DFT results

Compound  Symmetry  Case  Method  Half the trace of the surface stress tensor (tensile positive) [N/m]
Ru2VGa (110) surface  Fm-3m, cubic  Ru2VGa-terminated, with Ru2VGa beneath  r²SCAN  3.3
TiGe2 (11-21) surface  P6_222, hexagonal  TiGe2-terminated, with TiGe2 and TiGe2 beneath  r²SCAN  0.8
Ba3Y2O6 (101) surface  I4/mmm, tetragonal  O-terminated, with Y beneath  r²SCAN  0.9
double perovskite La2CoIrO6 (010) surface  -  terminated by 2 O, with La beneath  r²SCAN  1.1
Sc6Sn2O (111) surface  Fm-3m, cubic  terminated by a half-occupied layer of O, with Sc3Sn beneath  r²SCAN  0.3
SmRu2 (10-11) surface  P6_3/mmc, hexagonal  terminated by a half-occupied layer of Ru, with SmRu beneath  r²SCAN  2.8
NdRh2P2 (100) surface  P4/nmm, tetragonal  NdRh2P2-terminated, with NdRh2P2 beneath  r²SCAN  2.6
LiEu2IrO6 (001) surface  P2_1/c, monoclinic  terminated by a half-occupied layer of Eu2O2, with 2 O, LiIr, 2 O, Eu2O2 and 2 O beneath  r²SCAN  0.9